Calculated properties

formula	space group	case	method	result	experimental value
Ni2InBi	Pmn21	(100) surface, 6.0 Å film	r²SCAN	electronic density of states near the Fermi level (within about 0.2 eV) 0.648 states/eV per atom	-
HfS₄Sn(110) surface	#74	film thickness 5.2 Å	PBE0@PBE	ionisation energy 7.04 eV	-
STeW	#160	-	PBE0@PBE	calculated minimum direct band gap 2.605 eV	-
orthorhombic tridymite (O₂Si)	#20	(110)-oriented surface, film thickness 4.4 Å	HSE06@PBE	electron affinity (EA) 2.41 eV	O2Si (amorphous): electron affinity 0.9 eV (300 K, approximate)